DFT results

When Ba2SrSTeSe (space group Pm) is calculated with SevenNet-0 (machine-learned potential), the Hill shear modulus is 18.52 GPa, the VRH-averaged elastic modulus E is 47.40 GPa, the highest Γ-point phonon frequency of the simulation cell is 201.6 1/cm, the mixing energy relative to Ba$_{3}$STeSe and Sr$_{3}$STeSe in the P2/m structure is 5.790 meV/atom, the VRH Poisson's ratio is 0.280 and the speed of sound (longitudinal, polycrystalline) is 3.632 km/s.
We ran r2SCAN+rVV10 on the point defect V$_\text{Zn}^{0}$ (site 2 of 3) in Sr$_{4}$Zn$_{3}$Si (space group Pmm2, no. 25) (32-atom host supercell, chemical potentials taken from the elemental phases) (remark: doubtful: it includes the strain energy of another functional's geometry) and found that its E$_{f}$ is 1.0 eV.
We ran r2SCAN meta-GGA on the point defect V$_\text{Cr}^{0}$ in HgCr$_{2}$Se$_{4}$ (mercury chromium selenide) (space group Fd$\bar{3}$m, no. 227) (28-atom simulation cell) and found that its electronic DOS in a window of about ±0.4 eV centered on the Fermi energy is 0.303 states/eV per atom, its spin polarization near E$_{F}$ is 57.35 %, its total magnetization of the cell is 18.11 μ_B and its maximum local spin moment is 3.075 μ_B.
When a (11$\bar{2}$0)-oriented surface of Mo$_{4}$GaGeC$_{2}$ (space group P$\bar{6}$m2, no. 187) (4.6 Å slab) is calculated with HSE06 hybrid DFT, the vacuum work function is 4.1 eV.
When a (10$\bar{1}$0)-oriented film of YRhZn (~12 Å thick, indexed on the ordered crystal's axes) is calculated with HISS+SOC, the theoretical band gap is 0.0 eV.
We ran MS0 on La$_{3}$AlO (space group Pm$\bar{3}$m, no. 221) and found that its electronic DOS in a window of about ±0.4 eV centered on the Fermi energy is 0.637 states/eV per atom.
We ran DFT (PBEsol) on a (110)-oriented film of Co$_{2}$Pt (thickness ≈ 7 Å, indexed as {100} in the underlying cubic cell, Fe substituted for the outermost Co) and found that its magnetic moment is 1.6 μB/atom.
We ran HSE06 hybrid DFT on the (001) surface of α-AgVO3 (space group C2/c) (10.6 Å film) and found that its theoretical smallest direct gap is 3.390 eV.
We ran SevenNet-l3i5 (machine-learned potential) on the point defect Sr$_\text{W}$ in D019 WCo$_{3}$ (on 1 of 6 sublattice sites) and found that its energy of substitution is 3.7 eV.
When the point defect Se$_\text{Pb}^{0}$ (site 3 of 4) in Pb$_{7}$Se$_{6}$Te (space group R$\bar{3}$m, no. 166) (42-atom host supercell, chemical potentials taken from the elemental phases) is calculated with PET-OMat-S (machine-learned potential), the E$_{f}$ is 2.3 eV.
When a (110)-oriented surface of Hf$_{2}$Zn$_{2}$Ga (space group Cmmm, no. 65) (4.0 Å slab) is calculated with mTASK, the theoretical band gap is 0.0 eV.
We ran DFT (PBEsol) on a (100)-oriented surface of MgHg$_{2}$Zn$_{2}$Te$_{5}$ (space group I$\bar{4}$m2, no. 119) (8.9 Å slab) and found that its EA is 4.0 eV.
We ran TM on the point defect Na$_\text{Pd}$ in pyrite-type palladium diselenide (on 1 of 8 sublattice sites) (remark: doubtful: it includes the strain energy of another functional's geometry) and found that its energy of substitution is -1.0 eV.
When a (100)-oriented surface of ScFeC$_{2}$ (space group P4/nmm, no. 129) (6.6 Å slab) is calculated with r2SCAN+rVV10, the electronic DOS in a window of about ±0.2 eV centered on the Fermi energy is 0.327 states/eV per atom, the spin polarization near E$_{F}$ is -8.20 % and the maximum local spin moment is 2.882 μ_B.
We ran DFT-LDA on the point defect Cl$_\text{S}$ (site 4 of 5) in Ge$_{4}$Sb$_{4}$S$_{5}$Te$_{5}$ (space group P1, no. 1) (on 1 of 10 sublattice sites) (remark: doubtful: it includes the strain energy of another functional's geometry) and found that its energy of substitution is -0.1 eV.
We ran PBEsol+SOC on Ti$_{2}$Mn$_{3}$Si (space group P6$_{3}$/mmc, no. 194) and found that its electronic DOS in a window of about ±0.4 eV centered on the Fermi energy is 1.166 states/eV per atom.
When a (010)-oriented surface of NiWO$_{4}$ (nickel(II) tungstate) (space group P2$_{1}$/c, no. 14) (9.3 Å slab) is calculated with r2SCAN meta-GGA, the maximum local spin moment is 1.670 μ_B.
We ran r2SCAN meta-GGA on Y$_{2}$IrIn (space group P4/mmm, no. 123) and found that its lattice parameter along the a axis is 3.437 Å and its lattice parameter c is 7.914 Å.
When TaMoAs$_{2}$ (space group P$\bar{3}$m1, no. 164) is calculated with MACE-MPA-0 (machine-learned potential), the frequency of the lowest Γ-point optical mode (negative values denote imaginary frequencies) is 120.4 1/cm.
When LaTaN$_{2}$O (space group Pbcm, no. 57) is calculated with DFT (PBEsol) (remark: without LO-TO splitting), the highest optical phonon frequency at Γ is 930 1/cm.
When a (101)-oriented film of BaCo$_{2}$N$_{2}$ (thickness t ≈ 8 Å (ordered-cell indices), Zn substitution at the outermost Co sites) is calculated with DFT (PBEsol), the electronic DOS in a window of about ±0.2 eV centered on the Fermi energy is 0.418 states/eV per atom, the spin polarization near E$_{F}$ is -5.56 % and the maximum local spin moment is 0.129 μ_B.
We ran r2SCAN meta-GGA on a (010)-oriented surface of MgCoGa$_{2}$ (space group P2$_{1}$/c, no. 14) (3.6 Å slab) and found that its surface energy γ is 1.3 J/m².
We ran HSE06+D3(BJ) on Zr$_{5}$P$_{2}$S$_{4}$ (space group R$\bar{3}$m, no. 166) and found that its electronic DOS in a window of about ±0.4 eV centered on the Fermi energy is 0.276 states/eV per atom.
We ran optPBE-vdW on the point defect Mg$_\text{Ta}$ in cubic tantalum monocarbide (on 1 of 16 sublattice sites) (remark: doubtful) and found that its electronic DOS in a window of about ±0.4 eV centered on the Fermi energy is 0.329 states/eV per atom.